Simulation summary

Formula; Space group; System; Functional; Remark; Substitution energy E_sub [eV]
SrHfO3; Cmcm; Ce substituting for Sr (4-fold site), 1 in 8; HSE06; doubtful: it includes the strain energy of another functional's geometry; 0.6
In₂Al₅As₇; #8; Zn_Al center (site 2 of 5), 1 out of 15; r2SCAN+rVV10; -; 1.3
delafossite LaCuO2; R-3m; Mo substituting for Cu, 1 in 8; PBEsol; -; 3.2
TaNbCN; #156; O_N center (site 3 of 3), 1 out of 12; TM; doubtful: it includes the strain energy of another functional's geometry; -1.2
CaMg8Pd4; C2/m; Ag substituting for Pd, 1 in 8; PBEsol; -; 1.0
LiSrBO3; P21/c; Si substituting for B, 1 in 4; SevenNet-0 (machine-learned potential); -; 1.6
MgCd7Se3Te5; Cm; As substituting for Se (site 1 of 2), 1 in 6; r²SCAN; -; 2.1
InAl₅PAs₅; #156; Sn_In center, 1 out of 4; PBEsol; -; 1.0